According to r2SCAN+rVV10, anatase TiO2 with 1 La for Ti and 1 interstitial Li in 16 formula units (lowest arrangement found, stress-free, space group P1, the ideal anatase cell's axes a ≤ b) (remark: this method missed its lab check; the cell is polar, so this may be a frozen ferroelectric's response) has a frequency of the soft mode polarized along a of 241 1/cm, a soft-mode frequency ω$_{s}$ in the b direction of 234 1/cm, a soft-mode frequency along the c axis of 307 1/cm, a fractional soft-mode contribution to ε$_{ion}$ along a of 0.35, a relative weight of the soft mode in the phonon part of the permittivity (E ∥ b) of 0.42 and a fractional soft-mode contribution to ε$_{ion}$ along c of 0.19.